Simulation summary

At the PBEsol level, InScAlAs3 in No. 44 shows an E_f of -0.4 eV atom⁻¹.
According to PBE, CsLiTaNbO6 in No. 160 (remark: doubtful: it includes the strain energy of another functional's geometry) has an E_f of -2.4 eV atom⁻¹.
At the SevenNet-0 (machine-learned potential) level, ordered GeS1.25Te0.75 in No. 6 (remark: doubtful: it includes the strain energy of another functional's geometry) shows an E_f of -0.1 eV atom⁻¹.
According to PBE, In3NPAs in No. 156 has an E_f of 0.0 eV atom⁻¹.
According to LDA, SnPbSSe in No. 156 (remark: doubtful: it includes the strain energy of another functional's geometry) has an E_f of -0.4 eV atom⁻¹.
At the PBEsol level, TaVCN in No. 156 shows an E_f of -0.7 eV atom⁻¹.
According to PBE+D3(BJ), NaCl-type CdS has an E_f of -0.6 eV atom⁻¹. When CdS (α, wurtzite, P63mc) is measured, the formation enthalpy is -34.5 kcal/mol (298 K).
At the PBE+rVV10L level, Zn6SeS2Te3 in No. 157 shows an E_f of -0.5 eV atom⁻¹.